Ca2N (space group Fd-3m) | r²SCAN | field gradient Vzz (Ca): 0.75 ×10²¹ V/m² | field gradient's asymmetry (Ca): 0.00 | quadrupole coupling size (Ca): 0.738 MHz | highest NQR line (Ca): 0.158 MHz | field gradient Vzz (N): -1.01 ×10²¹ V/m² | field gradient's asymmetry (N): 0.00
MoYB₄ (space group Pbam, No. 55) | r²SCAN | elastic constant (C44): 210 GPa | elastic constant (C55): 207 GPa | elastic constant (C66): 215 GPa
NbNiRh (space group Amm2) | r²SCAN | wavelength (dip in reflectance): 690 nm | reflectance (dip in reflectance): 56 %
C10H18Cu2N4O10 (space group P-1) | r2SCAN+rVV10 | electrons per atom (filled shells, C 2p): 2.3 | band centre from the valence band top (filled shells, C 2p): -5.73 eV | electrons per atom (filled shells, O 2p): 4.8 | band centre from the valence band top (filled shells, O 2p): -4.03 eV
GaIn₃Au₂Ca₂ (space group Cm, No. 8) | r²SCAN | unscreened plasma energy of free electrons: 4.53 eV | least unscreened plasma energy over polarisations: 4.15 eV | lowest plasmon: 11.60 eV | plasmonic quality −ε1/ε2 at 633 nm: 0.11 | sunlight absorbed by an opaque piece: 39 % | daylight through a 10 nm film: 21 %
AgAtCl₅ (space group P1̄, No. 2) | r2SCAN+rVV10 | energy above hull: 40 meV/atom | density: 3.55 g/cm³ | formation energy with spin-orbit coupling: -0.516 eV/atom
TiNpNaO₆ (space group P3̄1c, No. 163) | r²SCAN | energy above hull: 99 meV/atom | cohesive energy: 5.77 eV/atom | density: 5.47 g/cm³ | formation energy with spin-orbit coupling: -2.792 eV/atom
NbMnSr₂O₆ (space group I4/m, No. 87) | r2SCAN+U | formation energy: -3.02 eV/atom
K₃Rb₂IO₆ (space group C2/m, No. 12) | HSE | calculated band gap: 3.55 eV
KAuBr2 (space group R-3m) | r2SCAN+rVV10 shifted to the HSE06 gap | refractive index at 589 nm (across c): 1.60 | refractive index at 589 nm (along c): 1.85
La6IrPd5 (space group Immm) | r²SCAN | mean interband ε2 from 800 to 2500 nm: 13
Sn₆NiHo₂ (space group Cmmm, No. 65) | r²SCAN | electrons per atom (filled shells, Ho 5d): 2.3 | band centre from the Fermi level (filled shells, Ho 5d): -2.31 eV | electrons per atom (filled shells, Ni 3d): 8.9 | band centre from the Fermi level (filled shells, Ni 3d): -2.11 eV | electrons per atom (filled shells, Sn 5s): 1.4 | band centre from the Fermi level (filled shells, Sn 5s): -7.43 eV
Zn₂Y₅Te₂ (space group Cmcm, No. 63) | r2SCAN+rVV10 | volume: 25.8 Å³/atom
GeTaSe₄ (space group C2/m, No. 12) | r2SCAN+rVV10 | unscreened plasma energy of free electrons: 3.00 eV | least unscreened plasma energy over polarisations: 1.27 eV | lowest plasmon: 19.79 eV | sunlight absorbed by an opaque piece: 59 % | daylight through a 10 nm film: 45 % | width of hyperbolic range: 0.10 eV
KAg2BiCl6 (space group R3) | r2SCAN+rVV10 | quadrupole coupling size (Bi): 22.2 MHz | highest NQR line (Bi): 3.70 MHz
CrF5 (space group C2/c) | r2SCAN+U+rVV10 | Curie temperature: 10 K | mean field temperature: 14 K | Curie Weiss temperature: 14 K | magnon bandwidth: 13 meV | spin wave stiffness: 24 meV Å² | exchange stiffness: 0.13 pJ/m